DFT results

With PBEsol+DMFT at 600 K, we obtain for HoCoB5O10 [P21/c, #14] (remark: 4f levels left out) a magnetic ions' share of the states at the poorer edge of that gap of 80 %.
With PBEsol+DMFT at 600 K, we obtain for SrNi2O4 [P21/m, #11] a magnetic ions' share of the states at the poorer edge of that gap of 0.00 %.
With PBEsol+DMFT at 600 K, we obtain for Y3NiBSe7 [P63, #173] (double counting: following, bands: pbesol, kelvin: 600) a magnetic ions' share of the states at the poorer edge of that gap of 22 %.
Calculations on Ba2CrS4 [Pnma] (double counting: following, bands: pbesol, kelvin: 600) with PBEsol+DMFT at 600 K yield a magnetic ions' share of the states at the poorer edge of that gap of 49 %.
With PBEsol+DMFT at 600 K, we obtain for cubic spinel cobalt ferrite a magnetic ions' share of the states at the poorer edge of that gap of 40 %.
With PBEsol+DMFT at 600 K, we obtain for MnMo2O4 [Fd-3m, #227] (double counting: following, bands: pbesol, kelvin: 600) a magnetic ions' share of the states at the poorer edge of that gap of 84 %.
Calculations on HoCrTeO6 [P-31c] with PBEsol+DMFT at 600 K (remark: 4f levels left out) yield a magnetic ions' share of the states at the poorer edge of that gap of 65 %.
With PBEsol+DMFT at 600 K, we obtain for CoIr2O4 [Fd-3m, #227] (double counting: following, bands: pbesol, kelvin: 600) a magnetic ions' share of the states at the poorer edge of that gap of 2 %.
With PBEsol+DMFT at 600 K, we obtain for rock-salt cobalt(II) oxide (double counting: following, kelvin: 600) a magnetic ions' share of the states at the poorer edge of that gap of 0.00 %.
Calculations on ZnNiBO4 [Pnma, #62] (double counting: following, bands: pbesol, kelvin: 600) with PBEsol+DMFT at 600 K yield a magnetic ions' share of the states at the poorer edge of that gap of 44 %.
With PBEsol+DMFT at 600 K, we obtain for Ba2MoO4 [I4/mmm, #139] a magnetic ions' share of the states at the poorer edge of that gap of 0.00 %.
With r²SCAN+DMFT at 600 K, we obtain for CrTiO4 [Cmmm, #65] (double counting: following, bands: r2scan, kelvin: 600) a magnetic ions' share of the states at the poorer edge of that gap of 0.00 %.